reaction MoH2(EtCp)2* → MoH2(cyclo[C(CHCH3)CHCHCHCH])(EtCp)* + H* on Mo(110) precovered with 1.7 (EtCp) per nm², supercell area of 1.75 nm²; r2SCAN+rVV10//rev-vdW-DF2 (remark: the same calculation in rev-vdW-DF2 missed its lab check on clean surfaces' barriers); transition-state energy relative to the gas-phase reactant -3.63 eV; ΔΔE_TS (covered − clean, each vs. gas phase) 1.30 eV